Calculated properties

At the rev-vdW-DF2 level, Ti(CH3)Cl3 adsorbed on Al-terminated γ-TiAl(110) precovered with 17.5 Al per nm² (surface cell area 1.37 nm²) (remark: this method missed its lab check on clean surfaces; it binds differently on the clean surface) shows a shift in adsorption energy vs. the clean surface (positive if weaker) of 1.90 eV. According to r2SCAN+rVV10, the etch step HF(g) → F (on 1 Ga) + H (on 1 P) (HF splitting its H-F bond, starting over Ga and P) on clean GaP(110) slab (1.25 nm² surface cell) has a Bader charge of the reacting Ga atom in the activated complex of 1.09 e, a Bader charge of the reacting P atom in the activated complex of -0.81 e, a Bader charge of the reacting F atom in the activated complex of -0.73 e and a Bader charge of the reacting H atom in the activated complex of 0.39 e. At the RPBE level, an unbroken Ge-O bond near the GeO$_2$-on-Ge(001) interface (1.4 Å into the amorphous GeO2 from interface 1, total charge 0, reaction: among the atoms of Ge-O + H2O, a step that breaks Ge-O and O-H and forms Ge-O and O-H) (remark: one path at one site in one model; a more direct path may be much lower; more than one step, with one saddle converged; not checked against measurements) shows an energy at the top of the minimum-energy path relative to the unreacted neutral site and isolated H$_2$O of 1.19 eV. According to RPBE//r2SCAN+rVV10, the reaction Al(CO)* + CO(g) → Al(CO)2* at a top Al atom (originally bonded to 5 F) on amorphous AlF$_3$ (1.39 nm² surface cell) (remark: not checked against measurements; a state may be metastable; one site of one small amorphous model) has an energy of reaction for ligand uptake of 0.62 eV. At the r2SCAN meta-GGA level, the recoil ejection of HfF3 from the surface of rearranged form of fluorinated monoclinic HfO2(-111), with F, then modified (O replaced by 2 F: 0.8 per nm²) (surface-normal impulse toward the vacuum on all of HfF$_3$, linked to the slab by 3 Hf–F bonds, its Hf located 1.07 Å below the uppermost atom, 1.31 nm² cell at 0 K) shows a pre-kick mean Hf-F bond length to the surface of 2.20 Å, an average length of the Hf-F bonds within the group before the kick of 1.88 Å, a total QTAIM charge of the group prior to recoil of 0.76 e, a Bader partial charge on the recoil hafnium atom before it is kicked of 2.75 e and a mean Bader charge on the bonded F neighbors before the kick of -0.74 e. According to r2SCAN meta-GGA, an In atom (bonded to 6 O; 3.69 Å from the defect) at an O vacancy holding two H (charge 0; as two H on metals; the missing O was bonded to 2 In and 2 Zn; nearest metals In at 2.1 Å, Zn at 2.2 Å, Zn at 2.4 Å, In at 2.8 Å and Zn at 3.0 Å) in a-In-Zn-O (cation ratio In:Zn = 1:2) (remark: not checked against measurements; a learned potential made the glass; includes a lasting rearrangement of the glass; with the core hole its sign may differ) has a ΔE$_B$(In 1s, initial state) with respect to the pristine-film In average of 0.01 eV and an In 1s BE shift (initial state only, same atom, defective minus pristine) of 0.07 eV. According to r2SCAN with HSE06 band edges, Cd on Zn's site in zinc-blende ZnS (F-43m) has a stable dopant charge state q (the only one) of 0.00 e. At the r2SCAN with a full core hole level, an O atom (neighbours Ga at 1.85 Å (which has 5 O), Ga at 1.86 Å (4 O), Zn at 2.05 Å (5 O)) in amorphous Ga-Zn oxide (Ga:Zn = 2:1) (defect-free, quenched sample 3, 1 eV broadening, energy scale calibrated to ZnO's measured peak) (remark: such values missed their lab check; a learned potential made the glass) shows an O K-edge onset energy (σ = 0.25 Mb) of 532.48 eV, a centroid energy of the O K-edge absorption spectrum between 528 and 548 eV of 538.66 eV, an O K-edge XAS peak position (1st of 3 peaks) of 534.6 eV, an absorption peak position E$_{peak}$ at the O K edge (peak 2 of 3) of 537.6 eV and a position of the 3rd of 3 oxygen K-edge X-ray absorption peaks of 545.4 eV. According to rev-vdW-DF2, cyclic C(O)CHCHCHCHCH adsorbed on the Rh(100) surface has a q$_{ads}$ (Bader) of -0.54 e, an adsorption-induced work function change at a coverage of one adsorbate per 1.16 nm² of -0.73 eV and a wavenumber of the stiffest harmonic adsorbate mode of 3095 cm⁻¹. At the r2SCAN meta-GGA level, monoclinic (P21/c) HfO2 with La on 12.5% of the cation sites and Mo on 6.25% of the cation sites (stress-free, one quasi-random Hf26La4Mo2O64 cell) (remark: the monoclinic phase is strongly distorted) shows an orientationally averaged static dielectric constant, clamped cell of 26.2, a minimum principal static dielectric constant (clamped, constant strain) of 18.4, a middle principal static relative permittivity at fixed strain of 28.6 and a highest principal component of the static clamped-strain permittivity of 31.6. At the r2SCAN+rVV10 level, adsorbed SiHCl$_3$ on bare Pt(111) (adsorbed as the whole molecule, 0.94 per square nanometre) (remark: at best metastable, as a reacted form is lower in r2SCAN+rVV10) shows an adsorbate net charge from Bader analysis of 0.05 e and an adsorbate-induced work function change of -0.77 eV. At the DD-PBE0 on HSE06 geometries level, a substitutional Ga impurity at the P site (GaP) in indium(III) phosphide (charge -1, spin 1/2, about C1 symmetry, nucleus: In with 1 Ga at 2.52 Å and 3 P at 2.58 to 2.59 Å, 2.52 Å from the atom with the most spin) shows a Voronoi atomic spin population ρ of 0.004 electrons. At the HSE06 hybrid DFT level, a substitutional Y impurity at the Ti site neighboring a substitutional Al impurity at the Ti site (YTi–AlTi) in anatase (titania) (charge -1, spin 1/2, about Cs symmetry, nucleus: O with 1 Al at 2.03 Å, 1 Ti at 2.16 Å and 1 Y at 2.34 Å, with the most spin) (remark: this charge is never the stable one) shows a Fermi contact hyperfine coupling a$_{iso}$ of ¹⁷O of -49.8 MHz, an anisotropic part b of the ¹⁷O hyperfine interaction (A∥ = a$_{iso}$ + 2b) of -131 MHz, an oxygen-17 quadrupole coupling constant (QCC) of -14.9 MHz, an EFG asymmetry parameter η of 0.33, a Voronoi atomic spin population ρ of 0.900 electrons and a local s-channel spin population (PAW-sphere projection) of 0.013 electrons. At the rev-vdW-DF2 level, the reaction cyclo[C(CH$_3$)(NCH$_3$)N(CH$_3$)SiH]* → SiHN(C(CH$_3$)(NCH$_3$))(CH$_3$)* on Ni(111) shows a stretched C-Si bond length in the TS geometry (bond breaking) of 2.77 Å, a magnitude of the TS imaginary frequency with the slab atoms held fixed of 94 cm⁻¹, a net QTAIM charge on the adsorbate in the transition state of -0.01 e and a zero-point energy contribution to the forward activation barrier of 0.01 eV. At the RPBE//r2SCAN+rVV10 level, the reaction Ca* + F* + SiH4(g) → CaH* + SiH3F(g) at a top Ca atom (originally bonded to 7 F) on CaF2(111) (1.52 nm² cell) (remark: not checked against measurements) shows an energy of reaction for ligand uptake of 1.33 eV. According to RPBE on r2SCAN geometries, dissolved Pd in MoN (Pnma) (rich limits set by the pure elements or spontaneous vacancies, ignoring other compounds) (remark: not checked against measurements; the perfect host can distort, which makes this less sure; this route is in doubt) has a Mo-rich equilibrium activation enthalpy of interstitial diffusion, with its most stable site as the zero of energy of 6.85 eV and a N-rich equilibrium activation enthalpy of interstitial diffusion, with its most stable site as the zero of energy of 7.29 eV.